Calculated properties

crystal	system	method	remark	adsorption energy before reaction (negative if bound) [eV]	reaction energy (from the separated reactants to the separated products) [eV]	reaction energy (from the separated reactants to the adsorbed products, before desorption) [eV]	desorption energy of the gaseous product [eV]
(111) surface of silicon with one H atop every top-layer Si atom	etch step (*Si)GeCl3 + HF(g) → *SiH + GeCl3F(g) (HF breaking the last Ge-Si back bond), periodic surface cell, 1.15 nm² in area	HSE06-D3(BJ)//r2SCAN+rVV10	not checked against measurements	-0.22	0.63	0.28	0.35